Simulation summary

r2SCAN+rVV10 predicts that the reaction Mn(hfac)* + Cl* + Hhfac(g) → Mn(hfac)2* + HCl(g) at a top Mn atom (originally bonded to 5 Cl) on (10-14) surface of MnCl2 (surface unit cell of 1.58 nm²) (remark: not checked against measurements) has a reaction energy of the ligand's uptake of -0.08 eV.
rev-vdW-DF2//r2SCAN+rVV10 predicts that the reaction Al(CH3)2* + F* + CH4(g) → Al(CH3)3* + HF(g) at a top Al atom (originally bonded to 4 F and 2 O) on amorphous AlOF (a-AlOF) (restructured surface, 1.39 nm² supercell) (remark: not checked against measurements; a state may be metastable; one site of one small amorphous model) has a reaction energy of the ligand's uptake of 3.39 eV.
rev-vdW-DF2//r2SCAN+rVV10 gives the reaction Hf* + F* + Ga(NMe2)3(g) → Hf(NMe2)* + GaF(NMe2)2(g) at a top Hf atom (originally bonded to already come out onto the surface, 6.3 Å from its site, and has 6 F) on fluorinated m-HfO2(-111), F areal density 18.3 × 10¹⁴ cm⁻² (restructured surface, 1.31 nm² supercell) (remark: not checked against measurements; the surface has many rebuilt forms, and lower ones may exist; the surface is metastable, as it has a lower form) a reaction energy of the ligand's uptake of 0.21 eV.
rev-vdW-DF2//r2SCAN+rVV10 predicts that the reaction AlCl2* + F* + SiCl4(g) → AlCl3* + SiFCl3(g) at a top Al atom (originally bonded to 3 O and 3 F) on fluorinated α-phase Al2O3(0001) with 15.3 F per square nanometre (surface unit cell of 1.37 nm²) (remark: not checked against measurements; a state may be metastable) has a reaction energy of the ligand's uptake of 0.87 eV.
RPBE//r2SCAN+rVV10 predicts that the reaction Hf(C2H5)2* + F* + C2H6(g) → Hf(C2H5)3* + HF(g) at a top Hf atom (originally bonded to 6 F) on HfF4(100) (1.52 nm² cell) (remark: not checked against measurements) has a reaction energy of the ligand's uptake of 3.71 eV.
HSE06-D3(BJ)//r2SCAN+rVV10 gives the reaction Ba* + F* + Hacac(g) → Ba(acac)* + HF(g) at a top Ba atom (originally bonded to 7 F) on (111) surface of BaF2 (surface unit cell of 1.48 nm²) (remark: not checked against measurements) a reaction energy of the ligand's uptake of 0.19 eV.
HSE06-D3(BJ)//r2SCAN+rVV10 predicts that the reaction Zr(CH3)* + F* + CH4(g) → Zr(CH3)2* + HF(g) at a top Zr atom (originally bonded to already come out onto the surface, 6.4 Å from its site, and has 6 F) on fluorinated m-ZrO2(-111), F areal density 18.0 × 10¹⁴ cm⁻² (restructured surface, 1.33 nm² supercell) (remark: not checked against measurements; includes a rearrangement of the surface; the surface has many rebuilt forms, and lower ones may exist; the surface is metastable, as it has a lower form) has a reaction energy of the ligand's uptake of 2.42 eV.
r2SCAN+rVV10 gives the reaction AlCl2* + F* + SiCl4(g) → AlCl3* + SiFCl3(g) at a top Al atom (originally bonded to 5 F) on amorphous AlF3 (a-AlF3) (surface unit cell of 1.39 nm²) (remark: not checked against measurements; a state may be metastable; one site of one small amorphous model) a reaction energy of the ligand's uptake of 0.37 eV.
rev-vdW-DF2//r2SCAN+rVV10 predicts that the reaction Ga* + F* + H(Me2amd)(g) → Ga(Me2amd)* + HF(g) (Me2amd = N,N'-dimethylacetamidinate) at a top Ga atom (originally bonded to 5 F) on fivefold site on the (01-12) surface of GaF3 (surface unit cell of 2.01 nm²) (remark: not checked against measurements) has a reaction energy of the ligand's uptake of -1.42 eV.
ωB97M-V//r2SCAN+rVV10 gives the reaction In* + F* + CH3OH(g) → In(OCH3)* + HF(g) at a top In atom (originally bonded to 6 F) on (01-12) surface of InF3 (surface unit cell of 1.17 nm²) (remark: not checked against measurements) a reaction energy of the ligand's uptake of 0.11 eV.
r2SCAN+rVV10 predicts that the reaction Ti* + CH3OH(g) → Ti(OCH3)* + H* (on O) at a top Ti atom (originally bonded to 5 O) on bare anatase TiO2(101) surface (surface unit cell of 1.55 nm²) (remark: not checked against measurements) has a reaction energy of the ligand's uptake of -0.97 eV.
rev-vdW-DF2//r2SCAN+rVV10 predicts that the reaction La* + PMe3(g) → La(PMe3)* at a top La atom (originally bonded to 9 F) on (0001) surface of LaF3 (surface unit cell of 1.33 nm²) (remark: not checked against measurements) has a reaction energy of the ligand's uptake of -0.81 eV.